Simulation summary

r2SCAN meta-GGA gives ErYRu2 in Fm-3m, no. 225 (remark: 4f moments left out) a total magnetic moment per atom of 0.00 μB per atom. r2SCAN meta-GGA predicts that a (11$\bar{2}$0) slab of hexagonal PdRaZn in P$\bar{6}$m2 has an electron work function of 2.64 eV. DFT (PBE) predicts that tetragonal CoLaSi in P4/nmm has a formation energy per atom of -0.68 eV atom⁻¹. B3LYP-D3(BJ) energies with OrbMol vibrations in transition-state theory gives B(CF$_{3}$)Cl$_{2}$ at 200 °C a log₁₀ of the oxide selectivity S$_{oxide}$ of -3.31. r2SCAN meta-GGA gives Si: silicon with 1 As and 1 B added, and 3 Si removed, structure 57ee57 a net change in energy since the start of -0.52 eV. r2SCAN+rVV10 predicts that a (0001) slab of hexagonal B$_{2}$Rh$_{3}$Tl in P$\bar{6}$m2 has an electron work function of 4.07 eV. VASP (PBEsol) predicts that Ga-doped Ge with a doping level of 10^20.44 cm⁻³ and a growth temperature of 800 °C has a log₁₀ of the valence-band hole concentration in cm⁻³ of 20.44, an acceptor level above the valence band maximum of 0.00790 eV and a log₁₀(compensating charge density/cm⁻³) of 12.13. r2SCAN+rVV10 predicts that a (110) slab of tetragonal lanthanum diantimonide in I4/mmm has a surface energy of 0.72 J/m^2. r2SCAN meta-GGA gives rhombohedral Al$_{3}$O$_{6}$Sc in R3 a formation energy per atom of -3.39 eV atom⁻¹. Our DFT code (r2SCAN) gives SiGe alloy (Ge fraction: 8%, dopant: Ga, doping level: 10^20.11/cm³, growth temperature: 900 °C) a log₁₀ of the valence-band hole concentration in cm⁻³ of 20.11 and a log₁₀(compensating charge density/cm⁻³) of 12.14. r2SCAN+rVV10 gives cubic C$_{3}$CsFeN$_{3}$ in Fm$\bar{3}$m a volume of 17.0 A^3/atom. G0W0 from r2SCAN predicts that trigonal BCl$_{2}$NSr in P$\bar{3}$m1 has a G0W0-corrected r2SCAN minimum direct band gap of 6.79 eV and an E$_{g}$,dir − E$_{g}$ (G0W0 on r2SCAN) of 0.78 eV.